formula  case  theory  remark  E$_{vac}$ − E$_F$ [eV]
BiSrSe$_2$F  Ge-for-Bi substitution in a sheet, substituted fraction x = 1/4  r2SCAN+rVV10  doubtful  5.37